Simulation summary

We ran HSE06+BSE on AgZnAsO₄ (I4̄) ((001) biaxial strain, ε_∥ = +1.5%, ε_⊥ = 0) and found that its binding energy of the lowest Q = 0 exciton is 0.654 eV, its excitation energy of the lowest-lying bright excitonic state is 2.729 eV and its real part of the complex refractive index at 589 nm with excitonic effects is 1.935.
We ran HSE on BaRhSi₂ (R3̄m) and found that its density of states N(E) averaged over approximately E_F ± 0.2 eV is 0.561 states/eV per atom and its mean Fermi velocity ⟨v_F⟩ is 5.070 10⁵ m/s.
We ran EAM (force field) on Zr₈Co₂NiPd (P422) and found that its volume per atom is 18.9 Å3/atom.
When Au₂Al₂SeS₃ (C2) is calculated with HISS, the calculated lowest direct bandgap is 2.940 eV.